Simulation summary

Task: estimate the transition-state theory on rev-vdW-DF2//r2SCAN+rVV10 result for the reaction HfCl4 → HfCl3* + Cl* at a full inhibitor layer of butyl(dimethylamino)dimethylsilane (bound by SiMe2(nBu)(NMe2) + H* → SiC6H15* + C2H7N; 2.5 per nm²), less one molecule per cell, on amorphous HfO2 with 6.7 OH per nm² (1.19 nm² cell, gas at 10 Pa) (remark: not checked against measurements; an unconfirmed saddle; one patch of a glass that a learned potential made; the product can fall back, so it assumes a further step that takes 1 s; with estimated vibrations).
Answer: lg(r$_{net}$ / s⁻¹) per site, competing pathways excluded, T = 150 °C -7.2, lg(r$_{net}$ / s⁻¹) per site, competing pathways excluded, T = 250 °C -6.3 and lg(r$_{net}$ / s⁻¹) per site, competing pathways excluded, T = 350 °C -7.3

Task: estimate the transition-state theory on HSE06-D3(BJ)//r2SCAN+rVV10 result for the reaction O-H* + HfCl4 → O-HfCl3* + HCl at a full inhibitor layer of phenol (bound by phenol + OH* → C6H5O* + H2O; 4.1 per nm²), less one molecule per cell, on amorphous SiO$_{2}$ surface bearing 4.1 OH groups per nm² (at a gas pressure of 10 Pa, in a 1.45 nm² simulation cell) (remark: not checked against measurements; one patch of a glass that a learned potential made; the slab has a lower form; with estimated vibrations).
Answer: lg(r$_{net}$ / s⁻¹) per site, competing pathways excluded, T = 150 °C -9.8, lg(r$_{net}$ / s⁻¹) per site, competing pathways excluded, T = 250 °C -8.2 and lg(r$_{net}$ / s⁻¹) per site, competing pathways excluded, T = 350 °C -7.0

Task: estimate the transition-state theory on rev-vdW-DF2//r2SCAN+rVV10 result for the reaction Ru(tmm)(CO)3 → C7H5O3Ru* + H* (by C-H scission; Ru(tmm)(CO)3 = tricarbonyl(trimethylenemethane)ruthenium) at a full inhibitor layer of 1,3-diisopropylimidazol-2-ylidene (bound by IiPr → C9H15N2* + ½ H2; 1.9 per nm²) on pristine Ru(0001) (at a gas pressure of 10 Pa, in a 1.57 nm² simulation cell) (remark: not checked against measurements; assumes that the H is carried off; the inhibitors move aside, over an unknown barrier; with estimated vibrations).
Answer: lg(r$_{net}$ / s⁻¹) per site, competing pathways excluded, T = 150 °C -8.4, lg(r$_{net}$ / s⁻¹) per site, competing pathways excluded, T = 250 °C -7.0 and lg(r$_{net}$ / s⁻¹) per site, competing pathways excluded, T = 350 °C -6.1

Q: What does transition-state theory on optB88-vdW//r2SCAN+rVV10 give for the reaction [C6H6N]* + Mo(MeCp)(CO)2(NO) → [C6H6N]Mo(MeCp)(CO)(NO)* + CO (Mo(MeCp)(CO)2(NO) = dicarbonyl(methylcyclopentadienyl)(nitrosyl)molybdenum) at a full inhibitor layer of aniline (bound by aniline → C6H6N* + ½ H2; 4.5 per nm²) on pristine (100) surface of TiN (at a gas pressure of 10 Pa, in a 1.78 nm² simulation cell) (remark: not checked against measurements; from a constrained structure, not a true saddle; its electronic state is in doubt; the final products' energy is unknown; with estimated vibrations)?
A: The lg(r$_{net}$ / s⁻¹) per site, competing pathways excluded, T = 150 °C is -47.2, the lg(r$_{net}$ / s⁻¹) per site, competing pathways excluded, T = 250 °C is -38.8 and the lg(r$_{net}$ / s⁻¹) per site, competing pathways excluded, T = 350 °C is -33.1.

Task: estimate the transition-state theory on rev-vdW-DF2//r2SCAN+rVV10 result for the reaction O-[C10H23Si]* + MoO2Cl2 → O-MoOCl2(O[C10H23Si])* at a full inhibitor layer of (dimethylamino)dimethyl(octyl)silane (bound by SiMe2(nOct)(NMe2) + H* → SiC10H23* + C2H7N; 2.7 per nm²) on amorphous Al$_{2}$O$_{3}$ surface bearing 7.2 OH groups per nm² (at a gas pressure of 10 Pa, in a 1.11 nm² simulation cell) (remark: not checked against measurements; an unconfirmed saddle; one patch of a glass that a learned potential made; the product can fall back, so it assumes a further step that takes 1 s; the slab has a lower form; with estimated vibrations).
Answer: lg(r$_{net}$ / s⁻¹) per site, competing pathways excluded, T = 250 °C -11.0, lg(r$_{net}$ / s⁻¹) per site, competing pathways excluded, T = 400 °C -10.8 and lg(r$_{net}$ / s⁻¹) per site, competing pathways excluded, T = 550 °C -11.5

Q: What does transition-state theory on r2SCAN+rVV10 give for the reaction C2H5S2* → C2H4S + SH* at a full inhibitor layer of 1,2-ethanedithiol (bound by ethanedithiol → C2H5S2* + ½ H2; 6.1 per nm²) on bare Cu(111) (1.48 nm² cell) (remark: this method missed its lab check on layers' densities and losses; its electronic state is in doubt; with estimated vibrations)?
A: The lg(r$_{net}$ / s⁻¹) per site, competing pathways excluded, T = 150 °C is -7.2, the lg(r$_{net}$ / s⁻¹) per site, competing pathways excluded, T = 250 °C is -3.3, the lg(r$_{net}$ / s⁻¹) per site, competing pathways excluded, T = 350 °C is -0.6 and the lg(r$_{net}$ / s⁻¹) per site, competing pathways excluded, T = 450 °C is 1.3.

Q: What does transition-state theory on optB88-vdW//r2SCAN+rVV10 give for the reaction MoF6 → MoF4* + F* + F* at a full inhibitor layer of pyridine (bound by pyridine → C5H4N* + ½ H2; 4.6 per nm²), less one molecule per cell, on bare Mo(110) (1.54 nm² cell, gas at 10 Pa) (remark: not checked against measurements; an unconfirmed saddle; the inhibitors move aside, over an unknown barrier; the product can fall back, so it assumes a further step that takes 1 s; with estimated vibrations)?
A: The lg(r$_{net}$ / s⁻¹) per site, competing pathways excluded, T = 250 °C is 4.2, the lg(r$_{net}$ / s⁻¹) per site, competing pathways excluded, T = 400 °C is 4.1 and the lg(r$_{net}$ / s⁻¹) per site, competing pathways excluded, T = 550 °C is 4.0.

Task: estimate the transition-state theory on HSE06-D3(BJ)//r2SCAN+rVV10 result for the reaction N-H* + Ir(MeCp)(chd) → N-Ir(chd)* + MeCpH (Ir(MeCp)(chd) = (1,3-cyclohexadiene)(methylcyclopentadienyl)iridium) on a-Si$_{3}$N$_{4}$ with 4.3 NH$_{2}$/nm² and 4.3 NH/nm² (at a gas pressure of 10 Pa, in a 1.16 nm² simulation cell) (remark: r2SCAN+rVV10 missed its lab check on sticking probabilities; a higher saddle may lie on the way; includes a surface proton's move; its edge-sharing tetrahedra may be unusually reactive; one patch of a glass that a learned potential made; the slab has a lower form).
Answer: lg(r$_{net}$ / s⁻¹) per site, competing pathways excluded, T = 150 °C -12.8, lg(r$_{net}$ / s⁻¹) per site, competing pathways excluded, T = 250 °C -10.8, lg(r$_{net}$ / s⁻¹) per site, competing pathways excluded, T = 350 °C -9.4 and lg(r$_{net}$ / s⁻¹) per site, competing pathways excluded, T = 450 °C -8.4

Q: What does transition-state theory on r2SCAN+rVV10 give for the reaction N-H* + Ru(EtCp)2 → N-Ru(EtCp)* + EtCpH (Ru(EtCp)2 = bis(ethylcyclopentadienyl)ruthenium) at a full inhibitor layer of (dimethylamino)trimethylsilane (bound by SiMe3(NMe2) + H* → SiC3H9* + C2H7N; 2.5 per nm²), less one molecule per cell, on amorphous Si$_{2}$N$_{2}$O (1.7 NH$_{2}$/nm², 3.4 OH/nm², 3.4 NH/nm²) (at a gas pressure of 10 Pa, in a 1.18 nm² simulation cell) (remark: not checked against measurements; its edge-sharing tetrahedra may be unusually reactive; one patch of a glass that a learned potential made; the slab has a lower form; with estimated vibrations)?
A: The lg(r$_{net}$ / s⁻¹) per site, competing pathways excluded, T = 150 °C is -25.8, the lg(r$_{net}$ / s⁻¹) per site, competing pathways excluded, T = 250 °C is -21.1 and the lg(r$_{net}$ / s⁻¹) per site, competing pathways excluded, T = 350 °C is -18.0.

Q: What does transition-state theory on optB88-vdW//r2SCAN+rVV10 give for the reaction Ta(NMe2)5 → Ta(NMe2)4* + NMe2* (Ta(NMe2)5 = pentakis(dimethylamido)tantalum) at a full inhibitor layer of aniline (bound by aniline → C6H6N* + ½ H2; 3.9 per nm²), less one molecule per cell, on bare TaN(100) (cubic, distorted) (at a gas pressure of 10 Pa, in a 1.54 nm² simulation cell) (remark: not checked against measurements; a product has no bond to the surface, and might desorb; from a constrained structure, not a true saddle; its electronic state is in doubt; the ideal slab's distortion is peculiar to this cell; with estimated vibrations)?
A: The lg(r$_{net}$ / s⁻¹) per site, competing pathways excluded, T = 150 °C is -20.5, the lg(r$_{net}$ / s⁻¹) per site, competing pathways excluded, T = 250 °C is -17.6 and the lg(r$_{net}$ / s⁻¹) per site, competing pathways excluded, T = 350 °C is -15.8.

Q: What does transition-state theory on optB88-vdW//r2SCAN+rVV10 give for the reaction HfI4 → HfI3* + I* at a full inhibitor layer of bis(dimethylamino)dimethylsilane (bound by SiMe2(NMe2)2 → SiC4H12N* + C2H6N*; 1.3 per nm²) on pristine W(110) (at a gas pressure of 10 Pa, in a 1.48 nm² simulation cell) (remark: not checked against measurements; from a constrained structure, not a true saddle; the inhibitors move aside, over an unknown barrier; the rate leaves out the wait in a deeper state, so may be far too fast; the top may be a constrained point on the way into the layer; with estimated vibrations)?
A: The lg(r$_{net}$ / s⁻¹) per site, competing pathways excluded, T = 250 °C is -10.1.

Task: estimate the transition-state theory on HSE06-D3(BJ)//r2SCAN+rVV10 result for the reaction Ru(dmbd)(CO)2* + H2 → RuH(CO)2(dmbd·H)* on wurtzite CoO(0001) with 5.7 bridging OH per nm² (a model of cobalt's native oxide), carrying the product of Ru(dmbd)(CO)3 → Ru(dmbd)(CO)2* + CO (1.40 nm² cell, gas at 10 Pa) (remark: not checked against measurements; the product can fall back, so it assumes a further step that takes 1 s).
Answer: lg(r$_{net}$ / s⁻¹) per site, competing pathways excluded, T = 150 °C -12.3, lg(r$_{net}$ / s⁻¹) per site, competing pathways excluded, T = 250 °C -9.6, lg(r$_{net}$ / s⁻¹) per site, competing pathways excluded, T = 350 °C -9.1 and lg(r$_{net}$ / s⁻¹) per site, competing pathways excluded, T = 450 °C -9.2